{"compound": "a-InGaZnO4 obtained at a quenching rate of 270 K ps⁻¹", "system": "O atom (bonded to 1 Ga and 3 Zn; 3.88 Å from the defect) at interstitial H (charge +1; as a hydroxyl; nearest metals Zn at 2.4 Å, In at 2.6 Å, Ga at 2.6 Å, In at 2.8 Å and In at 2.9 Å)", "method": "HSE06 on r2SCAN geometries", "remark": "such values missed their lab check; a learned potential made the glass", "quadrupole coupling C_Q of ¹⁷O [MHz]": -3.30}
{"compound": "In2O3 (amorphous)", "system": "O atom (bonded to 4 In; 3.53 Å from the defect) at interstitial H (charge +1; as a hydroxyl; nearest metals In at 2.5 Å, In at 2.5 Å, In at 2.7 Å, In at 2.8 Å and In at 2.9 Å)", "method": "DFT (r2SCAN)", "remark": "such values missed their lab check; a learned potential made the glass", "quadrupole coupling C_Q of ¹⁷O [MHz]": 1.78, "field-gradient asymmetry η": 0.40}
{"compound": "amorphous In-Zn-O with In:Zn = 1:3", "system": "O atom (bonded to 2 In and 2 Zn; 3.28 Å from the defect) at an O vacancy (charge 0; the missing O was bonded to 1 In and 3 Zn; nearest metals Zn at 1.8 Å, Zn at 1.8 Å, Zn at 1.8 Å, In at 2.2 Å and Zn at 3.1 Å)", "method": "HSE06 on r2SCAN geometries", "remark": "such values missed their lab check; a learned potential made the glass; includes a lasting rearrangement of the glass", "quadrupole coupling C_Q of ¹⁷O [MHz]": 1.70}
{"compound": "amorphous In-Ga-Zn-O (In:Ga:Zn = 3:2:1)", "system": "O atom (bonded to 4 In at 2.09 to 2.42 Å), defect-free, quenched sample 1", "method": "r2SCAN with semicore states", "remark": "such values missed their lab check; a learned potential made the glass", "quadrupole coupling C_Q of ¹⁷O [MHz]": 3.05}
{"compound": "amorphous In-Ga-Zn-O (In:Ga:Zn = 2:1:1)", "system": "O atom (bonded to 1 In, 1 Ga and 2 Zn; 2.70 Å from the defect) at interstitial H (charge -1; as a hydroxyl; nearest metals Ga at 2.3 Å, Ga at 2.4 Å, Zn at 2.6 Å, Zn at 2.6 Å and Zn at 2.6 Å)", "method": "HSE06 on r2SCAN geometries", "remark": "such values missed their lab check; a learned potential made the glass; it may ionize in a larger cell; metals trap two of the electrons, and in HSE06 such forms are almost never as stable as charge +1; the sign means little, as η is near 1", "quadrupole coupling C_Q of ¹⁷O [MHz]": 4.01}
{"compound": "amorphous In-Ga-Zn oxide (In:Ga:Zn = 1:2:1)", "system": "O atom (bonded to 2 Ga and 1 Zn; 3.22 Å from the defect) at an O vacancy (charge +2; the missing O was bonded to 3 Ga; nearest metals Ga at 2.5 Å, Ga at 2.6 Å, Ga at 2.8 Å, Zn at 3.5 Å and Ga at 3.6 Å)", "method": "DFT (r2SCAN)", "remark": "such values missed their lab check; a learned potential made the glass; includes a lasting rearrangement of the glass", "quadrupole coupling C_Q of ¹⁷O [MHz]": 5.93, "field-gradient asymmetry η": 0.51}
{"compound": "amorphous Ga-Zn-O with Ga:Zn = 1:2", "system": "O atom (bonded to 1 Ga and 2 Zn; 3.72 Å from the defect) at interstitial H (charge +1; as a hydroxyl; nearest metals Zn at 2.3 Å, Zn at 2.4 Å, Ga at 2.5 Å, Zn at 2.5 Å and Zn at 2.6 Å)", "method": "LAK on r2SCAN geometries", "remark": "such values missed their lab check; a learned potential made the glass", "quadrupole coupling C_Q of ¹⁷O [MHz]": 4.28}
{"compound": "amorphous In-Ga-Zn-O (In:Ga:Zn = 1:1:4)", "system": "O atom (bonded to 3 Zn at 1.86 to 1.88 Å), defect-free, quenched sample 2", "method": "HSE06 on r2SCAN geometries", "remark": "such values missed their lab check; a learned potential made the glass", "quadrupole coupling C_Q of ¹⁷O [MHz]": 4.86}
{"compound": "amorphous In-Ga-Zn-O (In:Ga:Zn = 5:1:6)", "system": "O atom (bonded to 2 In, 1 Ga and 1 Zn at 1.89 to 2.48 Å), defect-free, quenched sample 4", "method": "HSE06 on r2SCAN geometries", "remark": "such values missed their lab check; a learned potential made the glass", "quadrupole coupling C_Q of ¹⁷O [MHz]": -2.85}
{"compound": "amorphous In-Ga-Zn-O (In:Ga:Zn = 4:1:1)", "system": "O atom (bonded to 3 In; 3.07 Å from the defect) at an O vacancy (charge 0; the missing O was bonded to 3 In and 1 Zn; nearest metals Zn at 1.9 Å, In at 2.0 Å, In at 2.1 Å, In at 2.3 Å and In at 3.7 Å)", "method": "DFT (r2SCAN)", "remark": "such values missed their lab check; a learned potential made the glass; it may ionize in a larger cell; the sign means little, as η is near 1", "quadrupole coupling C_Q of ¹⁷O [MHz]": 2.35, "field-gradient asymmetry η": 0.92}
{"compound": "amorphous In-Zn-O with In:Zn = 1:1", "system": "O atom (bonded to 2 In and 2 Zn; 3.35 Å from the defect) at interstitial H (charge -1; as a hydroxyl; nearest metals Zn at 2.7 Å, In at 2.7 Å, In at 2.8 Å, Zn at 2.8 Å and In at 3.0 Å)", "method": "LAK on r2SCAN geometries", "remark": "such values missed their lab check; a learned potential made the glass; it may ionize in a larger cell; metals trap two of the electrons, and in HSE06 such forms are almost never as stable as charge +1; includes a lasting rearrangement of the glass", "quadrupole coupling C_Q of ¹⁷O [MHz]": 1.67}
{"compound": "amorphous In-Ga-O with In:Ga = 3:1", "system": "O atom (bonded to 3 In; 3.77 Å from the defect) at interstitial H (charge -1; as a hydroxyl; nearest metals In at 2.6 Å, In at 2.8 Å, In at 2.8 Å, In at 2.9 Å and Ga at 3.0 Å)", "method": "LAK on r2SCAN geometries", "remark": "such values missed their lab check; a learned potential made the glass; the structure isn't a minimum in HSE06; it may ionize in a larger cell; metals trap two of the electrons, and in HSE06 such forms are almost never as stable as charge +1; includes a lasting rearrangement of the glass", "quadrupole coupling C_Q of ¹⁷O [MHz]": 4.55}